PET-OMat-S (machine-learned potential) run on orthorhombic W2MoSi6 (C222) finished: Voigt–Reuss–Hill shear modulus = 128.1 GPa, E_VRH = 318.7 GPa, VRH Poisson's ratio = 0.244, polycrystalline longitudinal elastic wave velocity v_l = 6.639 km s⁻¹, polycrystalline transverse sound velocity = 3.863 km s⁻¹, Debye temperature from elastic constants = 534.7 K
CHGNet 0.3.0 (machine-learned potential) run on SnGe7 (P-43m) finished: Voigt–Reuss–Hill shear modulus = 3.95 GPa, E_VRH = 11.52 GPa, ΔH_mix from the Fd-3m end members Sn and Ge = 6.709 meV per atom, VRH Poisson's ratio = 0.459, Vickers hardness H_V from an empirical formula = 0.596 GPa, polycrystalline longitudinal elastic wave velocity v_l = 3.186 km s⁻¹
PBEsol+D3(BJ) run on Ga2SeS (P-6m2) finished: Voigt–Reuss–Hill shear modulus = 26.16 GPa, E_VRH = 64.53 GPa, elastic stiffness constant C11 = 105.1 GPa, elastic stiffness constant C12 = 29.92 GPa, elastic stiffness constant C13 = 16.96 GPa, elastic stiffness constant C33 = 51.33 GPa
GGA-PBE run on InGaAsBi (R3m) (remark: doubtful) finished: Voigt–Reuss–Hill shear modulus = 20.92 GPa, E_VRH = 53.81 GPa, elastic stiffness constant C11 = 72.40 GPa, elastic stiffness constant C12 = 29.19 GPa, elastic stiffness constant C13 = 22.98 GPa, elastic stiffness constant C33 = 82.53 GPa
SevenNet-0 (machine-learned potential) run on HfZrGe2O8 (I-4) finished: Voigt–Reuss–Hill shear modulus = 79.62 GPa, E_VRH = 211.9 GPa, highest Γ-point phonon frequency of the simulation cell = 725.0 cm-1, alloy formation enthalpy from the I41/a parent compounds HfGeO4 and ZrGeO4 = 0.339 meV per atom, VRH Poisson's ratio = 0.331, polycrystalline longitudinal elastic wave velocity v_l = 6.689 km s⁻¹
GGA-PBEsol run on orthorhombic SnSi3 (Fmm2) finished: Voigt–Reuss–Hill shear modulus = 36.14 GPa, E_VRH = 91.50 GPa
PET-OMat-S (machine-learned potential) run on rhombohedral TiTaSi2 (R-3m) finished: Voigt–Reuss–Hill shear modulus = 35.42 GPa, E_VRH = 97.24 GPa, elastic stiffness constant C11 = 183.9 GPa, elastic stiffness constant C12 = 81.23 GPa, elastic stiffness constant C13 = 118.1 GPa, elastic stiffness constant C33 = 141.9 GPa
SevenNet-0+D3(BJ) (machine-learned potential) run on monoclinic AlGa3B2P6 (Pm) finished: Voigt–Reuss–Hill shear modulus = 34.24 GPa, E_VRH = 91.63 GPa, highest Γ-point phonon frequency of the simulation cell = 575.0 cm-1, alloy formation enthalpy from the Pm parent compounds Ga2BP3 and Al2BP3 = 3.681 meV per atom, VRH Poisson's ratio = 0.338, Vickers hardness H_V from an empirical formula = 5.170 GPa
MACE-MPA-0 (machine-learned potential) run on cubic Zr4C3N (Pm-3m) finished: Voigt–Reuss–Hill shear modulus = 189.8 GPa, E_VRH = 461.0 GPa, alloy formation enthalpy from the Fm-3m parent compounds ZrN and ZrC = -34.45 meV per atom, VRH Poisson's ratio = 0.215, polycrystalline longitudinal elastic wave velocity v_l = 8.837 km s⁻¹, polycrystalline transverse sound velocity = 5.327 km s⁻¹
MACE-MPA-0+D3(BJ) (machine-learned potential) run on YScInN3 (Imm2) finished: Voigt–Reuss–Hill shear modulus = 115.0 GPa, E_VRH = 285.3 GPa, VRH Poisson's ratio = 0.241, polycrystalline longitudinal elastic wave velocity v_l = 7.311 km s⁻¹, polycrystalline transverse sound velocity = 4.271 km s⁻¹, Debye temperature from elastic constants = 603.4 K
SevenNet-0+D3(BJ) (machine-learned potential) run on triclinic SbI3Cl2F6 (P-1) finished: Voigt–Reuss–Hill shear modulus = 3.27 GPa, E_VRH = 8.70 GPa, highest Γ-point phonon frequency of the simulation cell = 558.4 cm-1, VRH Poisson's ratio = 0.331
SevenNet-l3i5+D3(BJ) (machine-learned potential) run on trigonal Zn2PBr (P3m1) finished: Voigt–Reuss–Hill shear modulus = 13.03 GPa, E_VRH = 35.20 GPa, elastic stiffness constant C11 = 84.41 GPa, elastic stiffness constant C12 = 42.64 GPa, elastic stiffness constant C13 = 15.58 GPa, elastic stiffness constant C33 = 54.57 GPa
PET-OMat-S (machine-learned potential) run on trigonal HfZr2N3 (P-3m1) finished: Voigt–Reuss–Hill shear modulus = 131.8 GPa, E_VRH = 334.2 GPa, elastic stiffness constant C11 = 407.4 GPa, elastic stiffness constant C12 = 143.9 GPa, elastic stiffness constant C13 = 172.0 GPa, elastic stiffness constant C33 = 372.3 GPa
r²SCAN run on chalcopyrite AgGaTe2 finished: Voigt–Reuss–Hill shear modulus = 18.75 GPa, E_VRH = 49.60 GPa, elastic stiffness constant C11 = 64.11 GPa, elastic stiffness constant C12 = 37.09 GPa, elastic stiffness constant C13 = 39.18 GPa, elastic stiffness constant C33 = 60.25 GPa
PET-OMAD-S (machine-learned potential) run on trigonal TiMo3N4 (P-3m1) finished: Voigt–Reuss–Hill shear modulus = 195.1 GPa, E_VRH = 487.6 GPa, elastic stiffness constant C11 = 536.1 GPa, elastic stiffness constant C12 = 188.1 GPa, elastic stiffness constant C13 = 204.3 GPa, elastic stiffness constant C33 = 673.5 GPa
GGA-PBE run on tetragonal In4Sb2AsP (P-42m) (remark: doubtful) finished: Voigt–Reuss–Hill shear modulus = 19.12 GPa, E_VRH = 50.05 GPa, VRH Poisson's ratio = 0.309, Vickers hardness H_V from an empirical formula = 2.886 GPa, polycrystalline longitudinal elastic wave velocity v_l = 3.639 km s⁻¹, polycrystalline transverse sound velocity = 1.912 km s⁻¹
MACE-MPA-0+D3(BJ) (machine-learned potential) run on monoclinic LuAl2GaO6 (Cm) finished: Voigt–Reuss–Hill shear modulus = 70.24 GPa, E_VRH = 184.1 GPa, highest Γ-point phonon frequency of the simulation cell = 784.6 cm-1, alloy formation enthalpy from the Cm parent compounds LuGa3O6 and LuAl3O6 = -0.638 meV per atom, VRH Poisson's ratio = 0.311, polycrystalline longitudinal elastic wave velocity v_l = 6.612 km s⁻¹
PET-OMAD-S (machine-learned potential) run on monoclinic InGa2AlSb3As (Cm) finished: Voigt–Reuss–Hill shear modulus = 25.55 GPa, E_VRH = 65.12 GPa, highest Γ-point phonon frequency of the simulation cell = 322.9 cm-1, alloy formation enthalpy from the Cm parent compounds InGa2AlSb4 and InGa2AlAs4 = 31.22 meV per atom, VRH Poisson's ratio = 0.274, Vickers hardness H_V from an empirical formula = 3.858 GPa
MACE-MPA-0 (machine-learned potential) run on orthorhombic CdAl2 (Immm) (remark: doubtful: it relaxed to a cell whose proportions differ from the given one's by over 8%) finished: Voigt–Reuss–Hill shear modulus = 10.03 GPa, E_VRH = 28.37 GPa, VRH Poisson's ratio = 0.414, polycrystalline longitudinal elastic wave velocity v_l = 3.785 km s⁻¹, polycrystalline transverse sound velocity = 1.446 km s⁻¹, Debye temperature from elastic constants = 182.4 K
GGA-PBEsol run on cubic Li3NbS4 (P-43m) finished: Voigt–Reuss–Hill shear modulus = 6.36 GPa, E_VRH = 16.14 GPa, elastic stiffness constant C11 = 31.59 GPa, elastic stiffness constant C12 = 1.60 GPa, elastic stiffness constant C44 = 3.28 GPa, VRH Poisson's ratio = 0.268
SevenNet-0 (machine-learned potential) run on hexagonal BaGa5 (P6/mmm) finished: Voigt–Reuss–Hill shear modulus = 3.60 GPa, E_VRH = 10.49 GPa, elastic stiffness constant C11 = 48.74 GPa, elastic stiffness constant C12 = 40.25 GPa, elastic stiffness constant C13 = 30.65 GPa, elastic stiffness constant C33 = 52.96 GPa
SevenNet-l3i5 (machine-learned potential) run on orthorhombic W3Si4Ge2 (Fmm2) finished: Voigt–Reuss–Hill shear modulus = 95.86 GPa, E_VRH = 251.2 GPa, highest Γ-point phonon frequency of the simulation cell = 444.7 cm-1, alloy formation enthalpy from the I4/mmm parent compounds WSi2 and WGe2 = 13.17 meV per atom, VRH Poisson's ratio = 0.310, polycrystalline longitudinal elastic wave velocity v_l = 5.773 km s⁻¹
r²SCAN+D3(BJ) run on tetragonal TaP (I4_1md) finished: Voigt–Reuss–Hill shear modulus = 137.1 GPa, E_VRH = 340.9 GPa, elastic stiffness constant C11 = 405.3 GPa, elastic stiffness constant C12 = 159.9 GPa, elastic stiffness constant C13 = 135.4 GPa, elastic stiffness constant C33 = 335.1 GPa
SevenNet-0 (machine-learned potential) run on rhombohedral Bi2FeRuO6 (R3) finished: Voigt–Reuss–Hill shear modulus = 27.11 GPa, E_VRH = 73.47 GPa, highest Γ-point phonon frequency of the simulation cell = 507.4 cm-1, VRH Poisson's ratio = 0.355, polycrystalline longitudinal elastic wave velocity v_l = 3.775 km s⁻¹, polycrystalline transverse sound velocity = 1.790 km s⁻¹